DFT results

DFT-PBE predicts that the (0001) surface plane of Li5Sn2 [R-3m, #166] (d_slab = 19.8 Å) has a density of states within about 0.2 eV of the Fermi energy of 0.365 states/eV per atom.

DFT-PBEsol gives the (10-10) surface of SiC [P63/mmc] (12.4 Å film) a density of states within about 0.2 eV of the Fermi energy of 0.365 states/eV per atom.

DFT-r2SCAN gives the (110) surface of Ti4AgCu [P4/mmm] (6.2 Å film) a density of states within about 0.2 eV of the Fermi energy of 1.600 states/eV per atom.

DFT-PBEsol gives the (010) surface plane of TiCoSi [Pnma, #62] (d_slab = 3.7 Å) a density of states within about 0.2 eV of the Fermi energy of 0.893 states/eV per atom.

DFT-PBE predicts that the (11-20) surface plane of Si2CGe [R3m, #160] (d_slab = 10.0 Å) (remark: doubtful) has a density of states within about 0.2 eV of the Fermi energy of 0.329 states/eV per atom.

PW91 predicts that the (0001) surface plane of 4H-Cu (d_slab = 6.2 Å) (remark: doubtful) has a density of states within about 0.2 eV of the Fermi energy of 0.346 states/eV per atom.

DFT-PBEsol predicts that the (100) surface of TaSiAs [P4/nmm] (3.5 Å film) has a density of states within about 0.2 eV of the Fermi energy of 0.524 states/eV per atom.

DFT-PBEsol predicts that the (100) surface plane of CoMoGe2 [P21, #4] (d_slab = 14.5 Å) has a density of states within about 0.2 eV of the Fermi energy of 0.531 states/eV per atom.

PW91 gives the (100) surface of ZrTaIr2Si2 [Pmn21] (7.8 Å film) a density of states within about 0.2 eV of the Fermi energy of 0.700 states/eV per atom.

DFT-PBE predicts that the (001) surface plane of AuGa [Pnma, #62] (d_slab = 16.1 Å) (remark: doubtful) has a density of states within about 0.2 eV of the Fermi energy of 0.347 states/eV per atom.

DFT-PBEsol gives RuNiCu3 [I4mm, #107] a density of states within about 0.2 eV of the Fermi energy of 1.000 states/eV per atom.

DFT-PBE predicts that the (100) surface of IrPdGe [P4/nmm] (5.8 Å film) has a density of states within about 0.2 eV of the Fermi energy of 0.788 states/eV per atom.